compound & symmetry & case & method & remark & ΔE$_{sub}$ [eV] \\
\hline
NiAs-type ScTe & - & Hf$_{\mathrm{Sc}}$, substitution level 1/24 & TM & doubtful: it includes the strain energy of another functional's geometry & 1.5 \\
Ca2YCu4Ge4 & C2/m & La substituting for Ca, 1 in 6 & DFT (r2SCAN) & - & -0.6 \\
MoAl$_4$ & #8 & Mg$_{\mathrm{Mo}}$ (10-fold site), substitution level 1/6 & PET-OMAD-S (machine-learned potential) & - & 2.0 \\
K2NiF4-type Ca$_2$SiO$_4$ & - & Pb$_{\mathrm{Si}}$, substitution level 1/5 & r2SCAN+SOC & doubtful: it includes the strain energy of another functional's geometry & 8.7 \\
Co7Al12 & P-1 & Ga substituting for Al (site 4 of 6), 1 in 24 & PET-OMat-S (machine-learned potential) & - & 0.3 \\
W2AgCuAl8 & P312 & Ta substituting for W (next to 9 Al and 3 Cu), 1 in 6 & r2SCAN-L & doubtful: it includes the strain energy of another functional's geometry & -0.2 \\
palmierite-type Ba$_3$Nb$_2$O$_8$ & #166 & Hf$_{\mathrm{Ba}}$ (4-fold site), substitution level 1/6 & r2SCAN+D3(BJ) & - & 4.8 \\
V$_3$Co & #223 & Ge$_{\mathrm{Co}}$, substitution level 1/8 & SevenNet-0 (machine-learned potential) & - & -0.1 \\
Bi$_2$Si$_3$O$_9$ & #176 & Rh$_{\mathrm{Bi}}$, substitution level 1/4 & DFT (PBEsol) & - & 4.0 \\
SrCa$_2$Zn$_2$ & #127 & Cd$_{\mathrm{Zn}}$, substitution level 1/12 & PET-OMAD-S (machine-learned potential) & - & -0.2 \\
rock-salt MgSe & - & Ta$_{\mathrm{Mg}}$, substitution level 1/27 & DFT (PBEsol) & - & 3.7 \\
FeIr6Pt & P4/mmm & Co substituting for Ir (next to 2 Fe, 8 Ir and 2 Pt), 1 in 24 & DFT (r2SCAN) & - & 0.0 \\